DFT results

With transition-state theory on HSE06-D3(BJ)//r2SCAN+rVV10 with a ωB97M-V cluster correction, we obtain for the reaction O-H* + InMe3 → O-InMe2* + CH4 (first ligand exchange) on α-cristobalite SiO₂(101) with 2.4 OSi(CH3)3 nm⁻² and 2.4 OH nm⁻² (slab area 1.63 nm² per cell) (remark: r2SCAN+rVV10 missed its lab check on barriers) a decadic logarithm of the unimolecular rate constant (s⁻¹) for reaction of the adsorbed complex at 300 °C of 5.5 and a decadic logarithm of the unimolecular rate constant (s⁻¹) for reaction of the adsorbed complex at 400 °C of 6.5.